First-principles data

Formula	Space group	Case	Method	Electron work function [eV]
AcCuBi2	I4/mmm	(105) surface	r2SCAN+rVV10	3.92
(103)-oriented ordered RhIn0.5Al0.5 surface	P4/mmm, tetragonal	-	r²SCAN	4.57
Pd2CuGa intermetallic	I4/mmm, tetragonal	(213)-oriented surface	r²SCAN	4.57
(40-1)-oriented In3Te2Se2 surface	C2/m, monoclinic	-	r2SCAN+rVV10	4.55
TiTaAl2	I4/mmm	(213) surface	r²SCAN	4.10
Pr5Si4	P6/mmm	(10-10) surface	r²SCAN	2.64
MgRhSb (magnesium rhodium antimonide)	Pnma, orthorhombic	(101)-oriented surface	r2SCAN+rVV10	3.89
La2Ni3Ge5 (lanthanum nickel germanide)	Ibam, orthorhombic	(010)-oriented surface, without spin polarization	r²SCAN	3.99
(101)-oriented ordered W0.5Mo0.5Pt2 surface	Pmmm, orthorhombic	-	r²SCAN	5.32
(001)-oriented Pa2N3Te surface	P4/nmm, tetragonal	-	r²SCAN	6.02
Pt2Sb3 (platinum antimonide)	R-3, rhombohedral	(11-26)-oriented surface	r²SCAN	4.68
Pt4CuB2	P-3m1	(01-11) surface	r²SCAN	5.25
KZr5N5 (potassium zirconium nitride)	P4/nmm, tetragonal	(001)-oriented surface	r2SCAN+rVV10	2.37
VRu2Os3 intermetallic	P-62m, hexagonal	(10-13)-oriented surface	r²SCAN	4.52
Nb6O (niobium oxide)	Fddd, orthorhombic	(013)-oriented surface	r²SCAN	4.14
(110)-oriented TaW2Co2NiB3 surface	Pnma, orthorhombic	without spin polarization	r²SCAN	4.71
Hf2In intermetallic	P63/mmc, hexagonal	(10-10)-oriented surface	r²SCAN	4.03
Pt3Ga2Si4 (platinum gallium silicide)	P-3m1, trigonal	(01-13)-oriented surface	r²SCAN	4.95
Ti3Si2 (titanium silicide)	P4/mbm, tetragonal	(310)-oriented surface	r²SCAN	4.06
HfZr2Si (hafnium zirconium silicide)	P42/n, tetragonal	(001)-oriented surface	r²SCAN	3.82
CuNi3Te4 (copper nickel telluride)	C2/m, monoclinic	(112)-oriented surface, without spin polarization	r2SCAN+rVV10	4.74
RbCa2Au4	Immm	(110) surface	r²SCAN	2.83
MnGa2 intermetallic	P-1, triclinic	(210)-oriented surface	r²SCAN	4.28
WIr intermetallic	Pmma, orthorhombic	(011)-oriented surface	r²SCAN	4.97
Mo3N5	Cmcm	(001) surface	r2SCAN+rVV10	4.66
CsRbPdGe2 (cesium rubidium palladium germanide)	Pmma, orthorhombic	(102)-oriented surface	r2SCAN+rVV10	2.17
Y3Pd3Ga8 intermetallic	Immm, orthorhombic	(130)-oriented surface	r²SCAN	4.07
(10-14)-oriented Hf2CN surface	R-3m, rhombohedral	-	r²SCAN	2.67
BaLaPt4	F-43m	(100) surface	r²SCAN	2.51
Hf8N (hafnium nitride)	P2/m, monoclinic	(001)-oriented surface	r²SCAN	4.49
Sc2MnAl3 intermetallic	R-3m, rhombohedral	(01-12)-oriented surface	r²SCAN	3.84
Rh2GaAl	Fm-3m	(211) surface	r²SCAN	4.51